* Zn$_{2}$La$_{2}$PSbO$_{2}$ in P4mm, +3% uniaxial strain along [100]: GAM (remark: doubtful: the gap is so narrow that the bands may be crossed or inverted) calculated band gap 0.03 eV
* Ag$_{2}$TeO$_{4}$ in Fddd: MACE-MPA-0 (machine-learned potential) (remark: doubtful: it relaxed to a cell whose proportions differ from the given one's by over 8%) bulk modulus 38 GPa
* γ-Ni$_{2}$SiO$_{4}$: PBEsol+SOC calculated band gap 0.79 eV
* AlLuLa$_{2}$O$_{6}$ in R$\bar{3}$: r2SCAN+D3(BJ) (remark: doubtful) hole mass (harmonic mean over directions) 1.514 m_e
* Bi$_{2}$SnZn in R3m: LDA elastic Debye temperature 153.7 K
* InSrN in P4/nmm: LDA volume 19.6 Å³ per atom
* Ga$_{2}$AlAs$_{2}$Sb in P3m1: r²SCAN density 4.862 g/cm³, mean distance to the nearest neighbour 2.487 Å, lattice constant a 4.131 Å, lattice constant c 10.12 Å, mean distance from the Al site to its 4 nearest neighbours 2.557 Å
* MgHfIrZn in F-43m: GGA-PBEsol volume 16.3 Å³ per atom
* Au$_{2}$MgSiSe$_{4}$ in I$\bar{4}$2m: HISS+SOC calculated smallest direct gap 1.213 eV, hole mass (harmonic mean over directions) 0.292 m_e
* Y$_{2}$Se$_{2}$Te in Immm: r2SCAN+SOC calculated smallest direct gap 2.105 eV
* VZrTa$_{10}$ in C2/m: HSE volume 18.1 Å³ per atom
* Cs5H4F in R-3m: HSE calculated band gap 3.49 eV
* Lu$_{2}$C$_{3}$N$_{6}$ in R$\bar{3}$c, +1.6% uniaxial strain along [1-100]: SG4 mean electronic relative permittivity 3.856, long-wavelength refractive index (mean over directions) 1.964
* AlInPAs in P3m1, -1.5% uniaxial strain along [1-100]: N12 volume 23.4 Å³ per atom
* ZnLaSi in I$\bar{4}$m2: r²SCAN calculated band gap 0.00 eV
* Zn$_{2}$CaPI$_{3}$ in Pm: GGA-PBEsol calculated band gap 2.21 eV
* Ga$_{3}$AuSc$_{2}$ in P3m1: HSE density of states within about 0.2 eV of the Fermi level 0.178 states/eV per atom
* Hf3Ru2Ni in P4/mmm: GGA-PBEsol bulk modulus 193 GPa
* Bi$_{2}$Se$_{2}$IBr in Pm, +0.8% uniaxial strain along [001]: HSE06+D3 calculated smallest direct gap 2.227 eV, energy relative to the unstrained cell 0.193 meV/atom, uniaxial stress, positive in tension 0.240 GPa
* AlGa$_{2}$La$_{2}$As$_{5}$ in I$\bar{4}$m2: PET-OMAD-S (machine-learned potential) (remark: without LO-TO splitting) top optical phonon 332 cm⁻¹
* FeMnSe$_{2}$ in P$\bar{4}$m2, on the lattice of MnFeS2: rVV10 (remark: doubtful) density of states within about 0.2 eV of the Fermi level 0.614 states/eV per atom, mean Fermi velocity 0.922 10⁵ m/s, spin polarisation near the Fermi level 47.66 %, largest spin moment on one atom 2.959 μB
* CrAs$_{2}$ in C2/m, +3% uniaxial strain along [001]: PET-OMat-S (machine-learned potential) volume 15.7 Å³ per atom
* VZrTa$_{3}$N$_{5}$ in P3m1: MACE-MPA-0 (machine-learned potential) energy of formation -1.08 eV per atom
* Al$_{2}$In$_{4}$AsP$_{5}$ in P3m1: HSE mean electron mass 0.12 electron masses